When a surface C atom (bonded to 3 H, and to O of the adsorbate; 2.7 Å above the adsorbate-free surface's top heavy atom) beside reacted RuO4 (turned into CH3O4Ru (with CH3 from the slab, on Si)) on amorphous SiO2 with 4.1 Si-CH3 per nm² (coverage 0.69 per nm²) is calculated with r2SCAN on r2SCAN+rVV10 geometries (remark: one small patch, and a learned potential made the glass; other products may be lower), the Bader effective charge of carbon in the ground state is 0.48 e and the final-state partial charge on C from Bader analysis, including the charge of the core hole is -0.58 e.